First-principles data

Calculations on the band of the antisymmetric C-H stretch of CH3 bonded to N (the higher in wavenumber of 2 such; 5 modes per cell) at the reacting site after the step O-H* + Hf(NMe2)4 → O-Hf(NMe2)3* + HNMe2 on AlN(10-10), with one OH on each top Al and one H on each top N (0.9 nm² cell) with rev-vdW-DF2 (remark: the product may have lower forms) yield an ω$_{harm}$ (intensity-weighted mean) of 2974 cm^-1.
Calculations on the band of the Ir-H stretch of IrH bonded to 9 Ir (one mode per cell) at the reacting site before the step Me* + H* → CH4 (earlier: CH4 dissociates at a bond to H) on clean Ir(111) (lateral cell size 1.0 nm²) with r2SCAN+rVV10 (remark: such values missed their lab check in r2SCAN+rVV10) yield a harmonic frequency of 2200 cm^-1, an anharmonic wavenumber estimated from a Morse potential of 2117 cm^-1 and a harmonic wavenumber with deuterium substituted for hydrogen of 1560 cm^-1.
Calculations on the band of the C-C stretch of CH3 bonded to C (mixed with the N-C stretch of CH3 bonded to N; one mode per cell) at the reacting site after the step N-Hf(NH2)(NEtMe)2* + NH3 → N-Hf(NH2)2(NEtMe)* + HNEtMe (earlier: Hf(NEtMe)4 binds at N-H and loses NEtMe as HNEtMe, then NH3 replaces the grafted group's NEtMe with NH2, releasing HNEtMe) on (0001) face of beta-Si$_3$N$_4$ carrying 6.0 NH$_2$ sites and 6.0 NH sites per nm² (lateral cell size 1.5 nm²) with r2SCAN+rVV10 (remark: such values missed their lab check in r2SCAN+rVV10; the product may have lower forms) yield a harmonic frequency of 1046 cm^-1.
With rev-vdW-DF2, we obtain for the band of the O-H stretch of hydrogen-bonded OH bonded to Hf and Si (one mode per cell) at the reacting site before the step O-HfI3* + H2S → O-HfI2(SH)* + HI (earlier: HfI4 binds at O-H and loses I as HI) on α-cristobalite SiO$_2$(101) surface with 4.9 single silanol groups per nm² (lateral cell size 1.6 nm²) (remark: such values missed their lab check in r2SCAN+rVV10) a harmonic frequency of 3341 cm^-1.
Calculations on a defect pair of antisite P on the In sublattice and Cd substituting for In in indium phosphide (charge -1, C1 symmetry, local vibrational mode: the 3rd highest of 10, mostly of atoms other than the defect's P, in a phonon gap) with r2SCAN meta-GGA (remark: its lab check passed, but had no case like this; less sure, as it changed much with one k-point) yield a harmonic vibrational frequency of 285 cm^-1.
Calculations on the band of the rock of CH3 bonded to N (the highest in wavenumber of 4 such; 3 modes per cell) at the reacting site after the step C-H* + Hf(NMe2)4 → C-Hf(NMe2)3* + HNMe2 on H-terminated diamond(111) (one H per surface C atom) (lateral cell size 0.9 nm²) with rev-vdW-DF2 (remark: the product may have lower forms) yield an ω$_{harm}$ (intensity-weighted mean) of 1233 cm^-1.
Calculations on a gain peak (mostly the C-C stretch of CH3 bonded to C) in the infrared difference spectrum (after less before, reacting groups only, field normal to the surface, 20 cm-1 line width) of the step Cu(acac)2 → Cu(acac)* + acac* on bare Ru(0001) (1.0 nm² cell) with r2SCAN+rVV10 (remark: such values missed their lab check in r2SCAN+rVV10; the product may have lower forms) yield a harmonic frequency of 1216 cm^-1.
With PBEsol at r2SCAN's lattice, we obtain for a defect pair of a C monovacancy and Mg substituting for Si in 4H-silicon carbide (4H polytype, charge -2, Cs symmetry, local vibrational mode: the 2nd highest of 3, mostly of atoms other than the defect's Mg, in a phonon gap) (remark: its lab check passed, but had no case like this) a harmonic vibrational frequency of 675 cm^-1.
Calculations on the band of the antisymmetric Si-Cl stretch of Cl bonded to Hf and Si (mixed with the antisymmetric Hf-O stretch of O bonded to three Hf and Si; one mode per cell) at the reacting site after the step O-H* + Si2Cl6 → O-Si(SiCl3)Cl2* + HCl (SiCl3 = trichlorosilyl) on hydroxylated monoclinic HfO2(-111), with 2.3 terminal OH and 2.3 bridging OH per nm² (1.3 nm² cell) with r2SCAN+rVV10 (remark: such values missed their lab check in r2SCAN+rVV10; the product may have lower forms) yield a harmonic frequency of 392 cm^-1 and a harmonic wavenumber with deuterium substituted for hydrogen of 392 cm^-1.
Calculations on a defect pair of N substituting for O and Al substituting for La in hexagonal lanthanum oxide (charge +2, at a 4-fold site of O, C1 symmetry, local vibrational mode: the highest of 5, mainly a stretch of O-N) with PBEsol at r2SCAN's lattice (remark: its lab check passed, but had no case like this) yield a harmonic vibrational frequency of 1048 cm^-1.
Calculations on a defect pair of Te substituting for As and C substituting for As in gallium arsenide (charge 0, Cs symmetry, local vibrational mode: the highest of 3, mainly a stretch of Ga-C) with r2SCAN meta-GGA yield a harmonic vibrational frequency of 589 cm^-1, a vibrational wavenumber in the harmonic approximation using a cell with 64 sites and a single k point of 581 cm^-1 and a harmonic frequency with ¹³C substituted for ¹²C at the defect C atom of 567 cm^-1.
With RPBE at r2SCAN's lattice, we obtain for a defect pair of Ca substituting for Zr and C substituting for O in monoclinic zirconia (charge +4, at a 3-fold site of O, C1 symmetry, local vibrational mode: the 3rd highest of 4, mostly of atoms other than the defect's C) (remark: its lab check passed, but had no case like this) a harmonic vibrational frequency of 1071 cm^-1.
Calculations on a defect pair of Na substituting for Zn and N substituting for O in zinc oxide (charge -1, C3v symmetry, local vibrational mode: the highest of 2, 2-fold degenerate) with PBEsol at r2SCAN's lattice (remark: its lab check passed, but had no case like this) yield a harmonic vibrational frequency of 617 cm^-1.
Calculations on a gain peak (mostly the torsion of OH bonded to Mo) in the infrared difference spectrum (after less before, reacting groups only, field normal to the surface, 20 cm-1 line width) of the step O-MoO2Cl* + H2O → O-MoO2(OH)* + HCl (earlier: MoO2Cl2 binds at O-H and loses Cl as HCl) on amorphous InGaZnO4 with 6.9 OH per nm² (1.2 nm² cell) with r2SCAN+rVV10 (remark: such values missed their lab check in r2SCAN+rVV10; one small patch, and a learned potential made the glass; the product may have lower forms) yield a harmonic frequency of 1278 cm^-1.
Calculations on the band of the torsion of BH2 bonded to Si (one mode per cell) at the reacting site after the step BH3(g) → BH2* + H* (at the two atoms of one dimer (bare Si and bare Si)) on clean Si$_{0.5}$Ge$_{0.5}$(001)-(2×1) surface (lateral cell size 2.5 nm²) with r2SCAN+rVV10 (remark: the product may have lower forms) yield a harmonic frequency of 482 cm^-1 and a harmonic wavenumber with deuterium substituted for hydrogen of 368 cm^-1.
With r2SCAN+rVV10, we obtain for the band of the antisymmetric Rh-C stretch of C bonded to O and three Rh (mixed with the skeletal bend at C bonded to O and three Rh; skeletal bend at Rh bonded to C and 9 Rh; 2 modes per cell) at the reacting site after the step CoCp(CO)2 → Co(C5H5)(CO)* + CO* on clean Rh(111) (lateral cell size 1.0 nm²) (remark: such values missed their lab check in r2SCAN+rVV10; the product may have lower forms) an ω$_{harm}$ (intensity-weighted mean) of 317 cm^-1 and a harmonic wavenumber with deuterium substituted for hydrogen of 317 cm^-1.
Calculations on a defect pair of Y substituting for Zr and C substituting for O in HZO in Pc (polar orthorhombic phase, Hf and Zr in alternate (001) planes, charge +2, at a 4-fold site of O, C1 symmetry, local vibrational mode: the highest of 2) with PBEsol at r2SCAN's lattice (remark: its lab check passed, but had no case like this) yield a harmonic vibrational frequency of 1043 cm^-1.
Calculations on the band of the Ge-O stretch of O bonded to Ge and Mo (mixed with the Mo-O stretch of O bonded to Ge and Mo; one mode per cell) at the reacting site after the step O-H* + MoO2Cl2 → O-MoO2Cl* + HCl on (OH + H)/Ge(100)-(2×1) with one pair on every dimer and all pairs oriented alike along the row (lateral cell size 1.3 nm²) with DFT (PBEsol) (remark: the product may have lower forms) yield a harmonic frequency of 449 cm^-1.
With DFT (PBEsol), we obtain for the band of the skeletal bend at C bonded to two C, Co and N (the 3rd highest in wavenumber of 3 such; one mode per cell) at the reacting site after the step aniline → NHPh* + H* (aniline dissociates at a bond to H) on bare Co(0001) (0.8 nm² cell) (remark: such values missed their lab check in r2SCAN+rVV10; the product may have lower forms) a harmonic frequency of 461 cm^-1.
Calculations on a defect pair of H in an interstitial position and Na substituting for Cu in cuprite (cuprous oxide) (charge +1, C1 symmetry, local vibrational mode: the highest of 6, mainly a stretch of O-H) with r2SCAN meta-GGA (remark: the structure may be metastable in r2SCAN) yield a harmonic vibrational frequency of 3368 cm^-1, an ω$_{harm}$ (defect H → D) of 2453 cm^-1 and a ¹⁸O-labelled mode wavenumber in the harmonic approximation (label replacing one ¹⁶O at 0.98 Å from the H of the defect) of 3357 cm^-1.
With r2SCAN+rVV10, we obtain for the band of the O-H stretch of hydrogen-bonded OH bonded to three Al (the higher in wavenumber of 2 such; one mode per cell) at the reacting site after the step O-H* + HfCl4 → O-HfCl3* + HCl on hydroxyl-covered α-Al$_2$O$_3$(1$\bar{1}$02) with terminal OH at 4.1/nm² and bridge-bonded OH at 4.1/nm² (lateral cell size 1.2 nm²) (remark: such values missed their lab check in r2SCAN+rVV10; the product may have lower forms) a harmonic frequency of 2768 cm^-1 and a harmonic wavenumber with deuterium substituted for hydrogen of 2024 cm^-1.
With rev-vdW-DF2, we obtain for the band of the Hf-O stretch of O bonded to Hf and Si (mixed with the motion of the slab's own bonds; one mode per cell) at the reacting site after the step O-H* + HfCl4 → O-HfCl3* + HCl on OH-functionalized Si(111) surface with one group bonded to each top-layer Si (lateral cell size 1.2 nm²) (remark: an idealized termination; the product may have lower forms) a harmonic frequency of 452 cm^-1.
Calculations on the band of the symmetric Mo-Cl stretch of Cl bonded to three Mo (mixed with the symmetric W-Cl stretch of Cl bonded to Mo and W; one mode per cell) at the reacting site after the step WCl5 → WCl4* + Cl* on clean Mo(110) (lateral cell size 1.1 nm²) with DFT (PBEsol) (remark: such values missed their lab check in r2SCAN+rVV10; the product may have lower forms) yield a harmonic frequency of 303 cm^-1.
With DFT (PBEsol), we obtain for the band of the umbrella of CH3 bonded to N (2 modes per cell) at the reacting site after the step SiMe3* → SiMe2* + Me* (earlier: SiMe3(NMe2) dissociates at its bond to NMe2) on clean Al(111) (lateral cell size 1.1 nm²) (remark: such values missed their lab check in r2SCAN+rVV10; the product may have lower forms) an ω$_{harm}$ (intensity-weighted mean) of 1359 cm^-1.
Calculations on a defect pair of P substituting for S and O substituting for S in 2H-molybdenum disulfide (2H polytype, at the measured lattice, charge -1, C3v symmetry, local vibrational mode: the highest of 3) with HSE06 hybrid DFT yield a harmonic vibrational frequency of 567 cm^-1.